1. Mn2Al5Ga in Pnnm: MACE-MPA-0 (machine-learned potential) formation enthalpy -0.22 eV/atom
2. Ga3Al4N7 in R-3m: DFT-HSE06 formation enthalpy -0.79 eV/atom
3. TaPdZn2 in P4/mmm: MS-PBEl (remark: doubtful: it includes the strain energy of another functional's geometry) formation enthalpy -0.23 eV/atom
4. Co3Pt2NiSi3 in P3m1: DFT-PBEsol formation enthalpy -0.49 eV/atom
5. Mo₃NbN₄ in P3m1: DFT-HSE06 formation enthalpy -0.57 eV/atom
6. Ga₃Cd₂ZnV in C2/m: r2SCAN+SOC formation enthalpy 0.00 eV/atom
7. Zn₂Sn₄CdBeTe₈ in P1̄: DFT-PBEsol formation enthalpy -0.18 eV/atom
8. AuFrI₂Cl in I4/mmm: r2SCAN+D4 (remark: doubtful: it includes the strain energy of another functional's geometry) formation enthalpy -1.09 eV/atom
9. Pd2Au12AlIn in Cmmm: DFT-HSE06 formation enthalpy -0.20 eV/atom
10. In₆AuCo₂Pd in Pm: DFT-r2SCAN formation enthalpy -0.13 eV/atom
11. Cs2Ni3Te4 in Fmmm: WC (remark: doubtful: it includes the strain energy of another functional's geometry) formation enthalpy -0.38 eV/atom
12. CoPdSb₄ in P2₁/c: r2SCAN+rVV10 formation enthalpy -0.18 eV/atom
13. ordered Ta₀.₈₇₅Nb₀.₁₂₅ in I4/mmm: DFT-HSE06 (remark: doubtful: it includes the strain energy of another functional's geometry) formation enthalpy 0.00 eV/atom
14. inverse Heusler CoFe₂Ge: WC (remark: doubtful: it includes the strain energy of another functional's geometry) formation enthalpy -0.16 eV/atom
15. GaPd₂S₃ in Cm: PET-MAD-S 1.6 (machine-learned potential) formation enthalpy -0.52 eV/atom
16. Pt3Sn2SeS9 in Cm: DFT-r2SCAN (remark: doubtful: it includes the strain energy of another functional's geometry) formation enthalpy -0.48 eV/atom
17. Mg3Ga in Pm-3m: DFT-r2SCAN formation enthalpy -0.08 eV/atom
18. GaIn₂Al₃P₄As₂ in Cm: LAK (remark: doubtful: it includes the strain energy of another functional's geometry) formation enthalpy -0.57 eV/atom
19. GaSeF in Pnnm: MS-B86bl (remark: doubtful: it includes the strain energy of another functional's geometry) formation enthalpy -1.32 eV/atom
20. Sr3SiO in Imma: DFT-PBEsol formation enthalpy -1.39 eV/atom
21. Ru₂CaSO₅ in Cm: DFT-r2SCAN (remark: doubtful: it includes the strain energy of another functional's geometry) formation enthalpy -1.38 eV/atom
22. YMoAs3 in P21/m: DFT-PBEsol formation enthalpy -0.18 eV/atom
23. Mo₃TaSe₄S₂Te₂ in Cm: rev-vdW-DF2 (remark: doubtful: it includes the strain energy of another functional's geometry) formation enthalpy -0.65 eV/atom
24. TaWVC₃ in P3m1: DFT-PBEsol formation enthalpy -0.34 eV/atom